First-principles data

Formula & Space group & System & Method & Remark & Result \\
\hline
Ca4Ga2N & I41/amd & - & WC & - & density of states N(E) averaged over approximately EF ± 0.4 eV 0.379 states/eV per atom \\
Sr2TeBr2 & R-3m & - & SevenNet-l3i5+D3(BJ) (machine-learned potential) & - & mean atomic volume 36 Å³/atom \\
Ba2GaAsP(100) surface & Pmmn & 4.3 Å thin film & WC & - & electron work function 2.4 eV \\
Sb6S4Se2Te3 & Cm & atomically thin sheet, 1-layer slab & PET-MAD-S 1.6+D3(BJ) (machine-learned potential) & - & cleaving energy 0.3 J m⁻² \\
Al7P5As2 & Cm & neutral P-on-Al antisite (site 2 of 7), 42-atom cell & r2SCAN meta-GGA & - & mean radial displacement of the defect's first coordination shell (positive outward) 0.063 Å; maximum host-atom displacement 0.094 Å \\
VPd6Cu5 & Cmmm & (010) surface, 17.5 Å film & optPBE-vdW & - & density of states N(E) averaged over approximately EF ± 0.2 eV 0.588 states/eV per atom \\
Ti6Sn2O & Fm-3m & (111) surface, 19.1 Å film & r2SCAN meta-GGA & - & electron work function 4.3 eV \\
BaReF6(11-20) surface & R-3m & 3.7 Å thin film & r2SCAN meta-GGA & - & γ_surf 0.3 J m⁻² \\
Ni3Sn-type Ni3In & - & tungsten dopant on an indium site (W(In)), 1 in every 6 substituted & DFT (PBEsol) & - & total magnetic moment per cell 0.000 μB; maximum site-projected spin moment 0.000 μB \\
CsMg3CdAs3 & Pmm2 & neutral arsenic-on-magnesium antisite (As(Mg)) (site 1 of 3), cell size N_atoms = 32 & B1WC & doubtful: the moment doesn't fit the electron count, so bands are partly filled on this k-mesh & calculated largest gap near EF 0.361 eV; calculated highest occupied to lowest unoccupied eigenvalue gap 0.000 eV; total magnetic moment per cell 0.750 μB; maximum site-projected spin moment 0.175 μB \\
Ag4CuIn & P4/mmm & neutral copper-site vacancy (V(Cu)), cell size N_atoms = 24 & HSE06 hybrid DFT & - & density of states N(E) averaged over approximately EF ± 0.4 eV 0.267 states/eV per atom \\
CrCo2(010) surface & Cmcm & 12.8 Å thin film & MACE-MPA-0 (machine-learned potential) & - & γ_surf 2.7 J m⁻² \\
LaY2Al9 & C2/m & neutral aluminum-site vacancy (V(Al)) (site 3 of 3), cell size N_atoms = 36 & MS-B86bl & - & density of states N(E) averaged over approximately EF ± 0.4 eV 0.481 states/eV per atom \\
BaLaNO & Pmc21 & neutral O vacancy, 32-atom cell & r2SCAN0 & - & calculated largest gap near EF 1.772 eV; calculated highest occupied to lowest unoccupied eigenvalue gap 1.772 eV \\
BaPd2InGe & P4/nmm & - & DFT (PBEsol) & - & density of states N(E) averaged over approximately EF ± 0.2 eV 0.622 states/eV per atom \\
RbKMg6Cd2P6 & Fmm2 & - & DFT-LDA & - & E_f -0.6 eV per atom \\
Ba2CaMg3 & P4/mmm & neutral barium-site vacancy (V(Ba)), cell size N_atoms = 24 & DFT (PBEsol) & - & density of states N(E) averaged over approximately EF ± 0.4 eV 0.981 states/eV per atom \\
CrRu3(10-10) surface & P63/mmc & 11.5 Å thin film & r2SCAN meta-GGA & - & density of states N(E) averaged over approximately EF ± 0.2 eV 1.060 states/eV per atom \\
FePd2Pt2 & Cm & - & r2SCAN meta-GGA & - & Poisson's ratio (Voigt–Reuss–Hill average) 0.359; longitudinal sound speed in the polycrystalline material 4.501 km s⁻¹; speed of sound (shear waves, polycrystal) 2.113 km s⁻¹; elastic Debye temperature θD 289.2 K \\
AgCuO2 & P21/c & (010) surface, 9.8 Å film & DFT (PBEsol) & - & γ_surf 1.1 J m⁻² \\
Ge6SSe4Te & P1 & neutral tellurium self-interstitial (Te(i)), cell size N_atoms = 24 & HSE06 hybrid DFT & - & calculated highest occupied to lowest unoccupied eigenvalue gap 0.000 eV \\
MgPd5Al4(110) surface & P4/mmm & 8.6 Å thin film & r2SCAN+SOC & - & electron work function 4.6 eV \\
TaGa2Al(100) surface & I4/mmm & 3.8 Å thin film & HSE03 & - & electron work function 4.2 eV \\
Ta4B3Sn & P63/mmc & neutral boron-site vacancy (V(B)) (site 1 of 2), 48-atom cell, chemical potentials of the pure elements & r2SCAN+SOC & - & E_f 1.8 eV \\